First-principles data

polar orthorhombic (Pca21) Hf0.5Zr0.5O2 with Mg on 3.12% of the cation sites and compensating vacancies on 1.56% of the O sites, (111) film at 0% biaxial strain, one quasi-random Zr16Hf15MgO63 cell, single domain, axis 1 the long one and 3 along the polarization as counted from fluorite | DFT (LDA) (remark: not checked against measurements) | piezoelectric tensor component e33: -1.46 C/m² | piezoelectric tensor component e31: -1.02 C/m² | piezoelectric tensor component e32: -1.45 C/m² | piezoelectric tensor component e15: -0.15 C/m² | piezoelectric tensor component e24: 0.74 C/m²
hexagonal pentatitanium trisilicide in P63/mcm, hexagonal, interstitial O (O_i) diffusion, along [001], the fastest diffusion direction | PBEsol + harmonic transition-state theory on rescaled r²SCAN geometries and vibrations (remark: not checked against measurements) | log₁₀ D (D in m²/s) at 100 °C: -41.7 | log₁₀ D (D in m²/s) at 400 °C: -26.0 | log₁₀ D (D in m²/s) at 800 °C: -18.7 | diffusion Ea (local Arrhenius slope, 400 °C): 2.61 eV | log10 of the diffusion pre-exponential factor D0 (m²/s) at 400 °C: -6.5
gaseous (3-dimethylaminopropyl)dimethylindium (InMe2(dmp)), N atom (bonded to 3 C and In), isolated molecule | r²SCAN ΔSCF on r²SCAN+rVV10 geometries (remark: its lab check passed, but lacked some of these elements) | EB(N 1s) (E_vac = 0, calibrated to one experimental line): 405.47 eV | N 1s CLS relative to N coordinated to 3 H in an isolated NH3 molecule: -0.05 eV | N 1s XPS shift due to initial-state effects, relative to N with 3 bonded H neighbors in NH3 vapor: 1.80 eV | final-state effect on the N 1s core-electron binding energy shift from N bonded to 3 H in gaseous NH3: -1.85 eV
cubic SrTiO3 in Pm-3m, Cr on Sr's site, with the pure elements as reservoirs | hybrid DFT (HSE06) (remark: a hybrid suits this metal reservoir poorly; not checked against measurements) | energy of defect formation with the Fermi level at the gap centre: 2.66 eV | stable charge state q at midgap EF: 1 e | charge-state +3 formation energy (EF at the VB maximum): -1.12 eV | charge-state +1 formation energy (EF at the VB maximum): 0.99 eV | charge-state 0 formation energy (EF at the VB maximum): 3.93 eV
HfO2 in P42/nmc, Ca on Hf's site | hybrid DFT (HSE06) | dNN(Ca–O) at q = 0: 2.24 Å | off-center distance of the Ca dopant, charge state 0: 0.05 Å | dNN(Ca–O) at q = -2: 2.28 Å | off-center distance of the Ca dopant, charge state -2: 0.02 Å
tetragonal pentamolybdenum trisilicide in I4/mcm, tetragonal | r²SCAN + defect scattering theory (remark: not checked against measurements) | ρ₀ per at.% excess Mo (dilute, Mo on the Si 8h site): 57.5 μΩ-cm
reaction Rh(EtCp)* → Rh(cyclo[C(CHCH3)CHCHCHCH])* + H* on Rh(211) | rev-vdW-DF2 (remark: this method missed its lab check) | activation barrier relative to the adsorbed reactant: 0.57 eV
gaseous Mo(NtBu)Me2, name: (tert-butylimido)dimethylmolybdenum | ωB97X-D3(BJ) | lowest net spin Nα − Nβ on one Me ligand (Hirshfeld partitioning): 0.05 | max. Hirshfeld spin population per Me ligand: 0.06
HfZrO4 in Pc, W on Hf's site next to a vacancy of Hf, an ordered alloy, in its lowest form at each charge | hybrid DFT (HSE06) (remark: the supercell may bias an open shell's anisotropy; it may have changed its form; not checked against measurements) | change in charged-state formation energy at EF = VBM, q = -3, hydrostatic ΔV/V = +1.5%: -193 meV | formation enthalpy change of the defect in charge state -3 with +2% equibiaxial strain in the (001) plane, Fermi energy at the valence-band edge: -328 meV | formation energy change ΔE_form at the VBM for defect charge -3 (uniaxial stress ∥ [100], +1% strain): -38 meV
[MoF2(OH)4]²⁻ dianion in the aqueous phase, octahedral coordination, spin triplet | B3LYP-D4/C-PCM with no outer waters | O–H bond length of the H with the most positive partial charge: 0.970 Å | vibrational zero-point energy: 142.1 kJ mol⁻¹ | coordination number of the Mo center: 6
dissociation of star-shaped C4* into CCC* and C* on Si-terminated TaSi2(10-12), star-C4: three bare carbon atoms around a fourth | rev-vdW-DF2 (remark: this method missed its lab check; the surface itself rearranges) | activation barrier relative to the adsorbed reactant: 0.89 eV
second transition state in the aqueous cleavage of the Si-N bond of Si(NHSiH3)3-NH2 (a cluster model of silicon nitride) by OH⁻ with N(CH3)4⁺, 3 further explicit waters, etchant at 1 mol/L, its parts already together, associative path; at this point: H transfer | ωB97M-V/SMD//B3LYP-D4 | Wiberg bond order between the central Si and the leaving N: 0.52 | intrinsic atomic orbital partial charge on the central silicon atom: 1.69 e | charge of the departing N atom in the intrinsic atomic orbital basis: -0.91 e